Calculated properties

formula & symmetry & system & theory & remark & result \\
\hline
zincblende gallium(III) arsenide & F-43m & Ar_i center, in the lowest-energy configuration along its migration path & DFT-r2SCAN & this method missed its lab check & triply degenerate eigenvalue of the elastic dipole tensor (q = 0, > 0 for dilatation of the crystal) 13.0 eV \\
Ta & Im-3m & Y on Ta's site & RPBE & the same calculation in PBEsol missed its lab check & elastic dipole P, with Pij = P δij (positive for expansion of the host) 10.4 eV \\
cubic boron arsenide & F-43m & Cr_i center, in the lowest-energy configuration along its migration path & DFT-HSE06 & not checked against measurements & triply degenerate eigenvalue of the elastic dipole tensor (q = +1, EF = Ev, > 0 for dilatation of the crystal) 13.8 eV \\
bcc Fe & Im-3m & Nb on Fe's site & RPBE & this method missed its lab check & elastic dipole P, with Pij = P δij (positive for expansion of the host) 8.9 eV \\
rocksalt zirconium mononitride & - & Ta_Zr center & DFT-r2SCAN & not checked against measurements & elastic dipole P, with Pij = P δij (positive for expansion of the host) -5.5 eV \\
zincblende indium(III) phosphide & - & La_i center, in the lowest-energy configuration along its migration path & DFT-HSE06 & a rival form or path lies close; the same calculation in r2SCAN missed its lab check & triply degenerate eigenvalue of the elastic dipole tensor (q = +3, EF = Ev, > 0 for dilatation of the crystal) 21.0 eV \\
3C-gallium(III) phosphide & - & Zn_i center, in the lowest-energy configuration along its migration path & DFT-PBEsol & not checked against measurements & triply degenerate eigenvalue of the elastic dipole tensor (q = +2, EF = Ev, > 0 for dilatation of the crystal) 9.0 eV \\
alpha-germanium & - & Rh_Ge center, ground-state configuration in each charge state & DD-r2SCAN & - & triply degenerate eigenvalue of the elastic dipole tensor (q = +1, EF = Ev, > 0 for dilatation of the crystal) -1.6 eV \\
zincblende zinc telluride & - & V_Zn center, ground-state configuration in each charge state & DFT-HSE06 & not checked against measurements & triply degenerate eigenvalue of the elastic dipole tensor (q = -2, EF = Ev, > 0 for dilatation of the crystal) -5.0 eV \\